When SnGeSi6 (space group P-42m) (pressurized to 1 GPa) is calculated with DFT-PBE, the volume per atom is 22.2 Å³/atom.
When CdMnTe2 (space group R3m) (pressurized to 1.5 GPa) is calculated with PET-OMat-S (machine-learned potential), the volume per atom is 32.8 Å³/atom.